{"formula": "cubic Sr2CrVO6", "sg": "Fm-3m, no. 225", "xc": "r2SCAN+U", "energy above hull [meV/atom]": 50, "density [g/cm³]": 5.49}
{"formula": "monoclinic RbTlGeSe2S", "sg": "C2/m, no. 12", "xc": "r2SCAN+rVV10", "energy above hull [meV/atom]": 0.0, "cohesive energy [eV/atom]": 3.39, "density [g/cm³]": 5.05, "formation energy with spin-orbit coupling [eV/atom]": -0.750}